Compound & Space group & Method & Result \\
\hline
MoSi & P4/nmm & r²SCAN & second-order elastic constant C11 361 GPa; second-order elastic constant C12 147 GPa; second-order elastic constant C13 169 GPa; second-order elastic constant C33 425 GPa; second-order elastic constant C44 203 GPa; second-order elastic constant C66 199 GPa \\
FeCaSi2O6 hedenbergite & - & r2SCAN+U & second-order elastic constant C11 213 GPa; second-order elastic constant C12 87.8 GPa; second-order elastic constant C13 66.0 GPa; second-order elastic constant C22 175 GPa; second-order elastic constant C23 67.2 GPa; second-order elastic constant C33 264 GPa \\
Ir2Y3La2 & C2/m & r²SCAN & second-order elastic constant C44 25.1 GPa; second-order elastic constant C55 18.7 GPa; second-order elastic constant C66 27.1 GPa; second-order elastic constant C15 4.1 GPa; second-order elastic constant C25 -0.7 GPa; second-order elastic constant C35 -2.0 GPa \\
MgAgAs-type PdErSb & - & r²SCAN & second-order elastic constant C11 159 GPa; second-order elastic constant C12 70.9 GPa; second-order elastic constant C44 54.1 GPa \\
MoGd3O7 & P212121 & r2SCAN+U & second-order elastic constant C11 154 GPa; second-order elastic constant C12 79.5 GPa; second-order elastic constant C13 64.4 GPa; second-order elastic constant C22 260 GPa; second-order elastic constant C23 135 GPa; second-order elastic constant C33 220 GPa \\
Hf3Ir2Zn & Cmmm & r²SCAN & second-order elastic constant C11 259 GPa; second-order elastic constant C12 111 GPa; second-order elastic constant C13 155 GPa; second-order elastic constant C22 278 GPa; second-order elastic constant C23 163 GPa; second-order elastic constant C33 250 GPa \\
CuTaGe & Pnma & r²SCAN & second-order elastic constant C11 293 GPa; second-order elastic constant C12 152 GPa; second-order elastic constant C13 107 GPa; second-order elastic constant C22 293 GPa; second-order elastic constant C23 153 GPa; second-order elastic constant C33 276 GPa \\
ordered W1.5Mo1.5Al & R32 & r²SCAN & second-order elastic constant C11 431 GPa; second-order elastic constant C12 151 GPa; second-order elastic constant C13 171 GPa; second-order elastic constant C33 411 GPa; second-order elastic constant C44 160 GPa; second-order elastic constant C14 27.7 GPa \\
ZrNi2As & P63/mmc & r²SCAN & second-order elastic constant C11 281 GPa; second-order elastic constant C12 163 GPa; second-order elastic constant C13 108 GPa; second-order elastic constant C33 265 GPa; second-order elastic constant C44 77.6 GPa \\
AlRhCe & Pnma & r²SCAN & second-order elastic constant C11 116 GPa; second-order elastic constant C12 84.7 GPa; second-order elastic constant C13 63.2 GPa; second-order elastic constant C22 147 GPa; second-order elastic constant C23 81.5 GPa; second-order elastic constant C33 139 GPa \\
CuAlTeS & I212121 & r²SCAN & second-order elastic constant C44 41.8 GPa; second-order elastic constant C55 40.1 GPa; second-order elastic constant C66 43.4 GPa \\
Co2Ca3O6 & C2/c & r2SCAN+U & second-order elastic constant C46 -9.0 GPa \\
AuGeSiP3 & Cm & r²SCAN & second-order elastic constant C46 -15.1 GPa \\
Cu5Zn2Al & I4/mmm & r²SCAN & second-order elastic constant C11 178 GPa; second-order elastic constant C12 112 GPa; second-order elastic constant C13 137 GPa; second-order elastic constant C33 155 GPa; second-order elastic constant C44 97.5 GPa; second-order elastic constant C66 75.3 GPa \\
GaZn2Zr2 & Cmmm & r²SCAN & second-order elastic constant C44 58.2 GPa; second-order elastic constant C55 87.5 GPa; second-order elastic constant C66 88.6 GPa \\
SnSr2Te4 & Ama2 & r2SCAN+rVV10 & second-order elastic constant C11 40.8 GPa; second-order elastic constant C12 12.7 GPa; second-order elastic constant C13 22.2 GPa; second-order elastic constant C22 33.9 GPa; second-order elastic constant C23 15.4 GPa; second-order elastic constant C33 56.2 GPa \\